Simulation summary

- InGa5As6 in P3m1: DFT-r2SCAN density 5.335 g/cc, mean NN distance 2.471 Å, a-axis length 4.044 Å, lattice parameter c 20.07 Å, As-site bond length averaged over the 4 nearest neighbours 2.488 Å
- CdAl4As4S in R3m, +1% biaxial strain in the (10-10) plane: DFT-PBEsol lowest Γ-point phonon frequency excluding acoustic modes (imaginary reported as negative) 40.40 cm⁻¹
- CaF2-type cobalt disilicide, +4.5% [110]/[001] shear strain: PBEsol+DMFT largest local d moment surviving at long times in the paramagnet 0.052 μ_B, largest instantaneous d-shell magnetic moment 1.272 μ_B, QP mass enhancement 1.105
- RbCsGeBr₄ in I4mm, (110) plane strained biaxially by +1%: DFT-PBEsol (remark: doubtful) ε(0) 32.9